- Br2 Cl2 In2 Pb1 (space group C2/m, #12): optB88-vdW hole mass (harmonic mean over directions) 0.686 m_e
- MgBePb4S6 (space group Cm): DFT-PBEsol hole mass (harmonic mean over directions) 0.515 m_e
- B2 calcium monoselenide: DFT-r2SCAN hole mass (harmonic mean over directions) 0.326 m_e
- Cd1 Mg2 S2 Te1 (space group Cmc21, #36), (001) plane strained biaxially by +1.5%: DFT-PBEsol (remark: doubtful) hole mass (harmonic mean over directions) 1.740 m_e
- C16H16N2S4 (space group P-1, #2): HSE06+D3(BJ) (remark: doubtful) hole mass (harmonic mean over directions) 5.106 m_e
- S1 Se2 (space group P1, #1), (001) plane strained biaxially by -1.2%: N12-SX (remark: doubtful) hole mass (harmonic mean over directions) 1.351 m_e
- Cd1 Mg3 O4 (space group R-3m, #166): DFT-HSE06 (remark: doubtful) hole mass (harmonic mean over directions) 0.939 m_e
- F6 Hf1 In1 Na1 (space group P312, #149): DFT-PBEsol hole mass (harmonic mean over directions) 1.607 m_e
- Ge1 O4 Si1 (space group I-4, #82): DFT-HSE06 (remark: doubtful) hole mass (harmonic mean over directions) 4.671 m_e
- Cs1 Hg1 Li1 Te2 (space group I-4m2, #119): DFT-PBEsol hole mass (harmonic mean over directions) 0.243 m_e, shear modulus (Hill average) 11.96 GPa, Young's modulus (Hill average) 30.08 GPa, elastic constant C11 45.71 GPa, elastic constant C12 7.90 GPa
- Ga1 O3 Si1 (space group P-31m, #162), under +1.5% shear between [1-100] and [0001]: DFT-PBEsol hole mass (harmonic mean over directions) 0.575 m_e, energy relative to the unstrained cell 0.337 meV/atom, shear stress 0.621 GPa
- BaFeSeO6 (space group P312): mBEEF (remark: doubtful) hole mass (harmonic mean over directions) 3.024 m_e
- Ag1 Al1 Sc4 Se8 (space group P-42m, #111), [100] axis strained by +2.4%, remaining dimensions unchanged: OFR2 hole mass (harmonic mean over directions) 1.440 m_e
- Ca1 O5 Sr1 Te1 (space group P1, #1): LMBJ (remark: doubtful) hole mass (harmonic mean over directions) 4.610 m_e
- La6MoO12 (space group R-3): DFT-PBEsol (remark: doubtful) hole mass (harmonic mean over directions) 2.776 m_e
- C3H9ClSn (space group P21/m): DFT (LDA) (remark: doubtful) hole mass (harmonic mean over directions) 3.329 m_e